Simulation summary

At the sX-LDA level, beryllium copper bromide (BeCu₂Br₄) (#121) shows a calculated minimum direct band gap of 4.020 eV.
According to r²SCAN-L, HfTiAg2 (P4mm) has a calculated energy band gap of 0.00 eV.
At the HISS level, the (1 1 0) RbHgF₂Br surface (#11) (d_slab = 11.7 Å) shows an electron affinity (EA) of 3.60 eV.
According to HSE06, the (0001) surface of Fe₃Pt intermetallic (#166) (d_slab = 5.2 Å) has an electron work function of 4.30 eV.
According to BEEF-vdW, Rh₅PtAl₆ intermetallic (#12) has a near-Fermi-level density of states (DOS, window half-width ≈ 0.4 eV) of 0.347 states/eV per atom.
At the PBEsol level, the (110) surface of NiTaO4 (I41md) (4.6 Å film) shows a total magnetic moment per atom of 0.17 μ_B/atom.
According to PBEsol+D3(BJ), the (100) surface of Ag3Al (C2/m) (10.0 Å film) (remark: doubtful: it includes the strain energy of another functional's geometry) has a surface energy per unit area of 1.83 J m⁻².
According to PBEsol, SrB₂PbO₆ (#148) has a calculated largest spacing between adjacent energy levels near the Fermi level of 3.258 eV and a calculated HOMO-LUMO gap of 2.038 eV.
At the r2SCAN level, S-site P (next to 2 Ac, 3 Na and 1 Y) in sodium actinium yttrium sulfide (Na₂AcYS₄) (#10) (on 1 of 16 sublattice sites) shows a total spin magnetic moment of the cell of 1 μB.
According to r2SCAN, In-site Cd (10-fold site) in BaIr₂In₉ intermetallic (#191) (on 1 of 18 sublattice sites) has an energy of substitution of 0.08 eV.
According to r2SCAN, a neutral Fe vacancy in monoclinic FeNbO4 (P2/c) (24-atom cell) has a total spin magnetic moment of the cell of 12 μB and a maximum spin magnetic moment on a single atom of 4.062 μB.
At the optB88-vdW level, a neutral Pt antisite on the Nb site (site 2 of 2) in a sheet of platinum tin niobium sulfide (PtSnNb₂S₈) (36-atom simulation cell, with respect to the elemental phases) (remark: doubtful: it includes the strain energy of another functional's geometry) shows an energy of formation of 2.29 eV.
According to PET-OMat-S (machine-learned potential), Ti8Mn2Co3Rh3 (I4/mmm) has a shear sound speed (polycrystalline) of 2.816 km s⁻¹ and a Debye temperature from elastic wave velocities of 391.7 K.
According to PBEsol+SOC, the (100) surface of LaRuFeP2 (I-4m2) (3.9 Å film) (remark: doubtful) has a near-Fermi-level density of states (DOS, window half-width ≈ 0.2 eV) of 0.811 states/eV per atom.
At the r²SCAN+SOC level, a neutral Ta antisite on the W site in tantalum tungsten nitride (Ta₃W₂N₅) (#187) (supercell of 40 atoms) (remark: doubtful: the cell isn't fully relaxed) shows a near-Fermi-level density of states (DOS, window half-width ≈ 0.4 eV) of 0.310 states/eV per atom.
At the revTPSS level, WPt3Ag2 (P4/mmm) shows a mean atomic volume of 15.6 Å3/atom.
At the r2SCAN level, the (0 0 1) surface of Hf₅Bi₄ intermetallic (#87) (d_slab = 7.6 Å) shows a near-Fermi-level density of states (DOS, window half-width ≈ 0.2 eV) of 0.782 states/eV per atom.
At the PBEsol+DMFT level, 3R-niobium diselenide shows a largest paramagnetic-state d-shell local moment at long times of 0.280 μB and a largest equal-time local magnetic moment of any d shell of 1.714 μB.
At the r2SCAN level, a (001) slab of V₂W₅ intermetallic (approx. thickness: 14 Å, orientation: {310} (parent cubic basis), substitution: Cr for outermost W) (remark: doubtful) shows a near-Fermi-level density of states (DOS, window half-width ≈ 0.2 eV) of 0.737 states/eV per atom, a spin polarization near EF of -1.46 % and a maximum spin magnetic moment on a single atom of 3.333 μB.
At the SevenNet-l3i5 (machine-learned potential) level, niobium silicide (Nb₄Si₃) (#139) shows a mean atomic volume of 16.3 Å3/atom.
At the HISS level, a (100) slab of Ba₃Al₂Sn₂ intermetallic (thickness ≈ 11 Å, In substituted for the outermost Al) shows a near-Fermi-level density of states (DOS, window half-width ≈ 0.2 eV) of 0.865 states/eV per atom.
According to LDA, a neutral In monovacancy in magnesium copper indium selenide (Mg₂CuInSe₄) (#8) (supercell of 32 atoms) (remark: doubtful) has a total spin magnetic moment of the cell of 0.914 μB and a maximum spin magnetic moment on a single atom of 0.150 μB.
According to BEEF-vdW, mercury zinc telluride (Hg₃ZnTe₄) (#7) has a calculated energy band gap of 0.00 eV.
According to r2SCAN, the (1 1 0) surface of NiCuAl₂ intermetallic (#225) (d_slab = 6.2 Å) has a calculated energy band gap of 0.00 eV.
At the r2SCAN level, a neutral Hf interstitial in Hf₄Bi₂AsP (#164) (32-atom simulation cell, with respect to the elemental phases) shows an energy of formation of 4.11 eV.
At the HSE06 level, the (0 1 0) K₂N₂F surface (#12) (d_slab = 5.7 Å) (remark: doubtful: it includes the strain energy of another functional's geometry) shows a surface energy per unit area of 0.24 J m⁻².
According to HSE06+D3, a sheet of Bi2SSeI2 (Pm) (1 layer) has an average electron effective mass of 0.27 m0.
At the r²SCAN+rVV10 level, MgY₃Pd₂CuAl₂ (#38) shows a mean atomic volume of 20.0 Å3/atom.
According to HSE12, the (11-20) surface of strontium zinc bismuth hydride (SrZnBiH) (#156) (d_slab = 11.2 Å) has an E_vac − E_VBM of 4.67 eV.
At the TM level, Mg₃Ir₂CuIn₃ intermetallic (#189) (remark: doubtful: it includes the strain energy of another functional's geometry) shows a ΔEf of -0.18 eV atom⁻¹.
At the PET-OMat-S (machine-learned potential) level, Ge-site In (site 3 of 4) in SnGe₄Si₇ (#8) (on 1 of 12 sublattice sites) shows an energy of substitution of 0.95 eV.
At the HSE06 level, NaLi₇ intermetallic (#229) shows a calculated energy band gap of 0.00 eV.